First-principles data

Ti substituting for Al at the Σ5 (310)[001] symmetric tilt grain boundary in θ-CuAl2, one solute atom per 0.91 nm² / r²SCAN (remark: not checked against measurements) / Rice-Wang change in the work of separation per solute atom (negative if embrittling) (solute at its most stable site on either fracture surface) 0.49 eV / change in the work of separation per area (solute at its most stable site on either fracture surface) 0.09 J/m² / free-surface segregation energy from a substitutional site in bulk CuAl2 (negative if bound) (solute at its most stable site on either fracture surface) -0.02 eV
the gas-phase dissociation MoCp(NO)⁺ → MoCp + NO⁺ / ωB97M-V//ωB97X-D3(BJ) (remark: not checked against measurements; spin-contaminated) / dissociation energy at 0 K 6.05 eV
ferroelectric LiNbO3 (space group R3c), Ru on Nb's site / HSE (remark: a further charge may be stable) / highest stable charge 3 e / lowest stable charge -3 e
gas-phase dissociative electron attachment e⁻ + RuCp(CO)2 → RuCp(CO)⁻ + CO / r²SCAN-D4//ωB97X-D3(BJ) (remark: not checked against measurements) / thermochemical threshold energy at 0 K 1.27 eV
amorphous indium gallium zinc oxide with an atomic ratio of In:Ga:Zn = 3:1:1, O atom (neighbours In at 2.15 Å (which has 5 O), In at 2.25 Å (6 O), In at 2.27 Å (6 O), In at 2.52 Å (6 O); 2.76 Å from the defect) at interstitial H (charge -1; as H on metal; nearest metals Zn at 1.7 Å, In at 1.9 Å, In at 3.0 Å, In at 3.3 Å and Ga at 3.4 Å) / r²SCAN (remark: such values missed their lab check; a learned potential made the glass; usually not the lowest form at this charge) / quadrupole coupling C_Q of ¹⁷O 3.23 MHz / field-gradient asymmetry η 0.30
4H-SiC (P63mc) doped with bismuth to 3.0×10²¹ cm⁻³ (6.25% of the carbon sites), dopants: neutral and periodic, site: hexagonal, neighbors: 4 Si, lattice: undoped r2SCAN, site symmetry: 3m, SOC: off / TASK on r²SCAN geometries (remark: not checked against measurements; another form is close in energy, and other methods may prefer it; the conduction band edge is ill-defined) / shift on doping of the fourth-lowest level into which the conduction band edge splits (minority spin) 0.477 eV / spectral weight of the fourth-lowest level into which the conduction band edge splits (minority spin) 26 %
Ir (space group Fm3̄m, No. 225), Mn_Ir at the (111) intrinsic stacking fault / PBEsol on r²SCAN geometries (remark: not checked against measurements; this method finds another magnetic state) / segregation energy (on the site nearest the fault plane, negative if bound) -0.187 eV
gaseous GeCl2(SMe2), name: dichloro(dimethyl sulfide)germanium / ωB97X-D3(BJ) / zero-point energy 2.203 eV
clean W(110), reaction [C5H7O2]* + Ru(tmm)(CO)3 → [C5H7O2]Ru(tmm)(CO)2* + CO (Ru(tmm)(CO)3 = tricarbonyl(trimethylenemethane)ruthenium) at a full inhibitor layer of acetylacetone (enol) (bound by Hacac → C5H7O2* + ½ H2; 2.7 per nm²), 1.48 nm² of surface per supercell / rev-vdW-DF2//r²SCAN+rVV10 (remark: not checked against measurements) / reaction energy (from the separated reactants to the adsorbed products) 0.91 eV / reaction energy (from the separated reactants to the separated products) 2.49 eV
amorphous InGaZnO₄ with 6.9 OH per 100 Å² of surface, reaction O-H* + Ru(EtCp)2 → O-Ru(EtCp)* + EtCpH (Ru(EtCp)2 = bis(ethylcyclopentadienyl)ruthenium), 1.16 nm² of surface per supercell / rev-vdW-DF2//r²SCAN+rVV10 (remark: not checked against measurements; one patch of a glass that a learned potential made; the slab has a lower form) / reaction energy (from the separated reactants to the adsorbed products) 0.10 eV / reaction energy (from the separated reactants to the separated products) 1.79 eV / reaction energy (from the separated reactants to the separated products, with the surface annealed) 1.50 eV / desorption energy of the gaseous product 1.69 eV
tetragonal HfO₂ (P42/nmc), fully relaxed cell / GGA-PBEsol (remark: the same calculation in r2SCAN+rVV10 missed its lab check; functionals disagree widely) / mean static permittivity (at fixed strain) 85.4 / lowest principal static permittivity (at fixed strain) 17.9 / middle principal static permittivity (at fixed strain) 116.2 / highest principal static permittivity (at fixed strain) 122.2
missing O atom near the interface of a SiO₂ film on GaN(11̄00), within a-SiO₂, 4.3 Å beyond interface 2, first shell of 2 Si / HSE (remark: one site in one model; a metastable level; not converged with the cell's size; this method missed its lab check; includes rebonding) / vertical level above valence band of GaN (charge +1 to +2) 0.23 eV / relaxation energy after the vertical transition (charge +1 to +2) 2.57 eV / mass-weighted displacement ΔQ between the charge states (+2/+1) 9.7 amu^½ Å
transition state of the gas-phase protolysis Pt(acac)2 + HCOOH → Pt(HCOO)(acac) + Hacac, singlet path; Hacac: acetylacetone (enol), acac: acetylacetonate / ωB97X-D3(BJ) / Pt-O distance (breaking bond) 2.03 Å / Pt-O Mayer bond order (breaking bond) 0.55 / H-O distance (breaking bond) 1.01 Å / H-O Mayer bond order (breaking bond) 0.81 / Pt-O distance (forming bond) 2.05 Å / Pt-O Mayer bond order (forming bond) 0.47
monoclinic ZrO₂, space group P21/c, with Al on 12.5% and Ta on 12.5% of cation sites, σ = 0, single SQS configuration, Zr₂₄Al₄Ta₄O₆₄ / HSE (remark: not checked against measurements) / shortest edge of the pseudocubic cell 5.080 Å / middle edge of the pseudocubic cell 5.087 Å / longest edge of the pseudocubic cell 5.311 Å
calcium and hafnium co-doped Al₀.₆₇Sc₀.₃₃N, rocksalt phase, at 2.08% and 2.08% of the cation sites, respectively, σ = 0, single SQS configuration, Al₃₀Sc₁₆HfCaN₄₈ / r²SCAN (remark: the same calculation in r2SCAN+rVV10 missed its lab check) / energy relative to the wurtzite phase 153.1 meV per formula unit
missing O atom at the (010) 180° domain wall of ferroelectric orthorhombic Hf₀.₅Zr₀.₅O₂ (space group Pca2₁), with the tetragonal pattern reversed and the polar layers in register, which is locally Pbca, cations ordered in planes that alternate along c, at +1% biaxial strain across the polar axis, charge 0, defect at (0.25, 0.75, 0.25) of the non-polar parent's cell, 3-fold O site, one defect per 53 Å² of wall / r²SCAN on r²SCAN+rVV10 geometries (remark: not checked against measurements) / binding energy to the wall (positive if they attract) 0.011 eV / size of its energy difference between the two domains 0.000 eV
clean Co(0001), surface Co atom (bonded to 9 Co, and to Si and Cl of the adsorbate; 0.1 Å above the adsorbate-free surface's top heavy atom) beside reacted SiHCl3 (split into Cl2Si (on Co), H (on Co) and Cl (on Co)), adsorption density 1.19 nm⁻² / r²SCAN on r²SCAN+rVV10 geometries (remark: other products may be lower) / Bader charge of Co (ground state) 0.10 e / Bader charge of Co (with the core hole, counting its charge) -0.01 e / local spin moment of Co (ground state) 1.81 μB / local spin moment of Co (with the core hole) 0.50 μB
gas-phase dissociative ionization e⁻ + Ir(EtCp)2 → Ir(EtCp) + EtCp⁺ + 2 e⁻ / PBE0-D3(BJ)//ωB97X-D3(BJ) (remark: not checked against measurements; a ground state's spin is unsure) / thermochemical threshold energy at 0 K 12.40 eV
free pair of neutral rubidium and silver atoms, ΔE = E_pair − ΣE_atom, lowest electronic state identified / scalar-relativistic Hartree-Fock (remark: not checked against measurements) / interaction energy (0.7 Å apart) 873.2 eV / interaction energy (0.8 Å apart) 535.5 eV / interaction energy (0.9 Å apart) 326.7 eV / interaction energy (1 Å apart) 202.6 eV / interaction energy (1.1 Å apart) 129.3 eV / interaction energy (1.2 Å apart) 84.65 eV
a (110) superlattice of perovskite SrTiO3 and BaZrO3, 1 and 1 cation planes in turn, stress-free, space group Fmm2 / HSE06 on r²SCAN+rVV10 geometries (remark: not checked against measurements) / theoretical band gap 4.03 eV
one Re atom on free-standing graphene with a single C vacancy whose 3 rim atoms are replaced by N / rev-vdW-DF2 on r²SCAN+rVV10 geometries (remark: not checked against measurements; a trap on the path costs more to leave; leaving the opening costs more) / barrier to pass through the sheet from where it lands 2.06 eV
disordered RuO₂ layer on Ru(0001), with 3.8 OH per nm² (a model of ruthenium's native oxide), MoOF4 adsorbed, supercell area 1.57 nm², p_gas = 10 Pa / transition-state theory on rev-vdW-DF2//r²SCAN+rVV10 (remark: not checked against measurements; a structure isn't fully relaxed; its electronic state is in doubt; one patch of a glass that a learned potential made; the reference surface relaxed to a lower form) / log10 of the equilibrium fractional coverage by the intact molecule, ignoring reactions (250 °C) 0.0
Hf(OEt)4 adsorbed on bare Cu(111), coverage 0.67 per nm², intact / r²SCAN+rVV10 / net Bader charge on the adsorbate -0.08 e / work function change on adsorption -0.68 eV
Zn on B's site beside a vacancy of N in free-standing monolayer h-BN / HSE (remark: the conduction band edge is a weakly bound state; such values missed their lab check) / transition level below conduction band (+1/0) 6.15 eV / transition level below conduction band (0/-1) 0.85 eV
SnF₄ (001), reaction Sn* + 4 F* + H2(g) → Sn vacancy + SnHF3(g) + HF(g) at a top Sn atom (originally bonded to 6 F), periodic surface cell, 1.65 nm² in area / RPBE//r²SCAN+rVV10 (remark: r2SCAN+rVV10 missed its lab check on which materials etch) / overall reaction energy per atom removed 1.51 eV
alpha-Al₂O₃, Br incorporated on the O sublattice, defect charge of +1 / r²SCAN + T-matrix (remark: not checked against measurements; the defect's scattering is probably a little low; a weak resonance can come from the cell's size) / resonant phonon-scattering frequency 4.1 THz
Ge(100)-(2×1), with one H on each dimer atom, methylsilane adsorbed, 1.28 nm² cell, gas at 10 Pa / transition-state theory on optB88-vdW//r²SCAN+rVV10 (remark: not checked against measurements) / log10 of the equilibrium fractional coverage by the intact molecule, ignoring reactions (250 °C) -8.4
OsSi (space group Pm3̄m, No. 221), Si excess of 0.2 at.% / RPBE + dilute-defect thermodynamics (remark: the same calculation in r2SCAN missed its lab check on diffusion in compounds; uses lower magnetic states in which it wasn't relaxed) / effective activation energy at 300 °C of diffusion by the Os antisite-vacancy pair, formation plus migration 8.95 eV
hydrogenated amorphous silicon carbonitride (a-SiCN:H, 39 at.% H, Si₃₆N₂₂C₂₈H₅₄ cell), reaction Si-CH3 + H2S → Si-SH + CH4 of one molecule with one Si-CH3 bond, for one representative 1.86 Å Si–C bond, attacked Si coordinated by 2 N and 2 C, leaving C by 3 H and 1 Si, at 110°, 111° and 112° to the breaking bond / r²SCAN+rVV10 (remark: this method missed its lab check on reaction energies; the glass is a bond-switching model) / reaction energy (from the free gas and the empty glass, with the by-product removed to the gas, negative if favourable) -0.83 eV
gas-phase reaction AlBr3(OMe2) → AlBr3 + Me2O / PBE0-D3(BJ) (remark: this method missed its lab check) / bond dissociation enthalpy at 298 K 125.3 kJ/mol / reaction entropy at 298 K and 1 bar 155 J/(mol K)
shorted metal-ferroelectric-metal structure of Pca2_1 Hf₀.₅Zr₀.₅O₂(001) with Mo(110) as top and bottom electrodes, 8-cation-layer monodomain film, cation-ordered, biaxially strained by -2%, sharp interfaces, bcc Mo electrodes strained to the film lattice, P referenced to cubic fluorite / PBEsol on r²SCAN+rVV10 geometries (remark: the same calculation in HSE06 missed its lab check) / electron barrier (interface that the polarization points away from) 1.60 eV / electron barrier (interface that the polarization points toward) 1.67 eV / hole barrier (interface that the polarization points away from) 2.44 eV / hole barrier (interface that the polarization points toward) 2.36 eV
the gas-phase reaction SnCl2 + H2O → SnCl(OH) + HCl / r²SCAN-D4//PBE0-D3(BJ) (remark: not checked against measurements) / reaction enthalpy at 298 K 50.9 kJ/mol